First-principles data

Formula & Symmetry & System & expt. & Theory & Remark & Result \\
\hline
4H-carborundum & - & aluminum-on-carbon substitution, most favourable atomic arrangement for each defect charge & - & DD-r2SCAN & the same atoms are lower as another defect; the spin is unsure; not checked against measurements & trap level E$_{t}$ − E$_{v}$ (0/+1) 1.59 eV; pressure coefficient of the (+1/0) transition level relative to the valence band maximum 9 meV/GPa; shift per unit pressure of the (+1/0) trap depth measured from the conduction band edge, E$_{C}$ − E$_{T}$ -6 meV/GPa \\
monoclinic hafnium dioxide & P2$_{1}$/c, monoclinic & nitrogen-on-oxygen substitution, O site surrounded by 4 Hf atoms averaging 2.20 Å away, m$_{tot}$(q = 0) = 1 μB, m$_{tot}$(q = -1) = 0 μB, q = 0 not in its ground-state configuration & - & HISS & one charge is never the lowest (negative U); this method missed its lab check & trap level E$_{t}$ − E$_{v}$ (−1/0) 2.09 eV; trap depth E$_{c}$ − E$_{t}$ (−1/0) 4.48 eV \\
Co_W with an adjacent Se vacancy in freestanding single-layer 2H-WSe$_{2}$ & - & - & - & r2SCAN+rVV10 + spin-orbit coupling & such values missed their lab check & trap level E$_{t}$ − E$_{v}$ (0/+1) -0.03 eV; trap depth E$_{c}$ − E$_{t}$ (0/+1) 1.44 eV; defect level ε(+1/0) with respect to the vacuum level -5.12 eV; trap level E$_{t}$ − E$_{v}$ (−1/0) 0.85 eV; trap depth E$_{c}$ − E$_{t}$ (−1/0) 0.56 eV; defect level ε(0/-1) with respect to the vacuum level -4.24 eV \\
ZnInGaO$_{4}$ (IGZO) & R3m, rhombohedral & iridium-on-indium substitution & - & r2SCAN with HSE06 band edges & spin-orbit coupling matters here, and is left out; less sure for a partly filled d or f shell; the host's gap may be too narrow & trap level E$_{t}$ − E$_{v}$ (+1/+2) 1.01 eV; trap depth E$_{c}$ − E$_{t}$ (+1/+2) 2.01 eV; trap level E$_{t}$ − E$_{v}$ (0/+1) 1.95 eV; trap depth E$_{c}$ − E$_{t}$ (0/+1) 1.08 eV \\
Si (elemental silicon) & - & complex formed by arsenic on a lattice site and carbon at an interstitial site, overall spin moment 1 μB when the defect charge is 0, 0 μB when it is -1 & - & HSE06 & it has rearranged away from the named sites & trap level E$_{t}$ − E$_{v}$ (−1/0) 0.82 eV; trap depth E$_{c}$ − E$_{t}$ (−1/0) 0.32 eV \\
beta-trisilicon tetranitride & - & platinum-on-silicon substitution, overall spin moment 0 μB when the defect charge is 0, 1 μB when it is -1 & - & HISS & this method missed its lab check & trap level E$_{t}$ − E$_{v}$ (−1/0) 2.37 eV; trap depth E$_{c}$ − E$_{t}$ (−1/0) 4.25 eV \\
GaN (gallium mononitride) & - & manganese-on-gallium substitution & GaN (P63mc): defect level above the valence band = 1.8 eV (for Mn, acceptor ionization energy), defect level below the conduction band = 1.9 eV (film, for Mn, acceptor, optical absorption threshold) & r2SCAN with HSE06 band edges & less sure for a partly filled d or f shell; the host's gap may be too narrow; this method missed its lab check & trap level E$_{t}$ − E$_{v}$ (+1/+2) 0.92 eV; trap depth E$_{c}$ − E$_{t}$ (+1/+2) 2.29 eV; trap level E$_{t}$ − E$_{v}$ (0/+1) 1.36 eV; trap depth E$_{c}$ − E$_{t}$ (0/+1) 1.85 eV; trap level E$_{t}$ − E$_{v}$ (−1/0) 1.96 eV; trap depth E$_{c}$ − E$_{t}$ (−1/0) 1.26 eV \\
Nb on W's site beside N on S's site in free-standing monolayer 2H-WS2 & - & - & - & r2SCAN+rVV10 & such values missed their lab check & trap level E$_{t}$ − E$_{v}$ (−1/0) 0.88 eV; trap depth E$_{c}$ − E$_{t}$ (−1/0) 1.09 eV; defect level ε(0/-1) with respect to the vacuum level -5.07 eV; trap level E$_{t}$ − E$_{v}$ (−2/−1) 1.97 eV; trap depth E$_{c}$ − E$_{t}$ (−2/−1) 0.00 eV; defect level ε(-1/-2) with respect to the vacuum level -3.98 eV \\